| crystal | space group | method | result |
|---|---|---|---|
| Sr<sub>2</sub>Y<sub>3</sub>Te<sub>6</sub> | C2/m | r2SCAN+rVV10 | elastic constant (C11) 75.2 GPa; elastic constant (C12) 19.6 GPa; elastic constant (C13) 26.5 GPa; elastic constant (C22) 75.2 GPa; elastic constant (C23) 26.3 GPa; elastic constant (C33) 59.8 GPa |
| Ba<sub>2</sub>NbN<sub>3</sub> | C2/c | r2SCAN | elastic constant (C11) 120 GPa; elastic constant (C12) 37.8 GPa; elastic constant (C13) 34.9 GPa; elastic constant (C22) 122 GPa; elastic constant (C23) 48.7 GPa; elastic constant (C33) 128 GPa |
| CuSF | P-1 | r2SCAN | elastic constant (C45) 8.5 GPa; elastic constant (C46) 4.2 GPa; elastic constant (C56) -3.4 GPa |
| Ca<sub>8</sub>Rh<sub>3</sub>Au<sub>2</sub> | Cmmm | r2SCAN | elastic constant (C11) 69.1 GPa; elastic constant (C12) 20.9 GPa; elastic constant (C13) 44.5 GPa; elastic constant (C22) 83.8 GPa; elastic constant (C23) 21.6 GPa; elastic constant (C33) 69.6 GPa |
| In<sub>3</sub>O<sub>4</sub> | Fd-3m | r2SCAN | elastic constant (C11) 193 GPa; elastic constant (C12) 117 GPa; elastic constant (C44) 33.8 GPa |
| Zr<sub>6</sub>MnAg | I4/mmm | r2SCAN | elastic constant (C11) 142 GPa; elastic constant (C12) 66.5 GPa; elastic constant (C13) 81.9 GPa; elastic constant (C33) 105 GPa; elastic constant (C44) 55.1 GPa; elastic constant (C66) 33.0 GPa |
| C4H14Br2N2NiO6 | P21/c | r2SCAN+U+rVV10 | elastic constant (C44) 14.3 GPa; elastic constant (C55) 11.7 GPa; elastic constant (C66) 9.2 GPa; elastic constant (C15) -2.1 GPa; elastic constant (C25) 3.7 GPa; elastic constant (C35) -1.6 GPa |
| C<sub>3</sub>H<sub>9</sub>ClN<sub>4</sub>O<sub>7</sub> | P-1 | r2SCAN+rVV10 | elastic constant (C24) 2.5 GPa; elastic constant (C25) -2.0 GPa; elastic constant (C26) -3.7 GPa; elastic constant (C34) -0.3 GPa; elastic constant (C35) 0.7 GPa; elastic constant (C36) 0.9 GPa |
| Mg<sub>8</sub>Rh<sub>2</sub>Au | C2/m | r2SCAN | elastic constant (C44) 38.8 GPa; elastic constant (C55) 12.5 GPa; elastic constant (C66) 47.4 GPa; elastic constant (C15) -16.7 GPa; elastic constant (C25) 3.3 GPa; elastic constant (C35) 3.0 GPa |
| CuGa2GeO6 | P1 | r2SCAN | elastic constant (C44) 58.4 GPa; elastic constant (C55) 68.4 GPa; elastic constant (C66) 103 GPa; elastic constant (C14) 2.2 GPa; elastic constant (C15) -13.7 GPa; elastic constant (C16) 26.4 GPa |
| Si(SO<sub>4</sub>)<sub>2</sub> | C2/m | r2SCAN+rVV10 | elastic constant (C44) 8.9 GPa; elastic constant (C55) 19.4 GPa; elastic constant (C66) 8.6 GPa; elastic constant (C15) -0.9 GPa; elastic constant (C25) -1.8 GPa; elastic constant (C35) -21.4 GPa |
| C<sub>8</sub>H<sub>12</sub>N<sub>6</sub>NiO<sub>6</sub> | P2<sub>1</sub>/c | r2SCAN+rVV10 | elastic constant (C46) 4.3 GPa |
| YZn<sub>4</sub> | I4/mmm | r2SCAN | elastic constant (C11) 119 GPa; elastic constant (C12) 61.6 GPa; elastic constant (C13) 73.9 GPa; elastic constant (C33) 114 GPa; elastic constant (C44) 45.9 GPa; elastic constant (C66) 37.8 GPa |
| MnSb<sub>4</sub>S<sub>7</sub> | C2/m | r2SCAN+rVV10 | elastic constant (C44) 9.7 GPa; elastic constant (C55) 15.0 GPa; elastic constant (C66) 43.4 GPa; elastic constant (C15) -2.1 GPa; elastic constant (C25) 0.5 GPa; elastic constant (C35) -0.9 GPa |
| YMgAl4 | Immm | r2SCAN | elastic constant (C11) 157 GPa; elastic constant (C12) 40.9 GPa; elastic constant (C13) 39.7 GPa; elastic constant (C22) 97.1 GPa; elastic constant (C23) 22.8 GPa; elastic constant (C33) 178 GPa |
| MnZr<sub>5</sub>N<sub>6</sub> | C2/m | r2SCAN | elastic constant (C44) 159 GPa; elastic constant (C55) 160 GPa; elastic constant (C66) 150 GPa; elastic constant (C15) -17.1 GPa; elastic constant (C25) 18.4 GPa; elastic constant (C35) 0.8 GPa |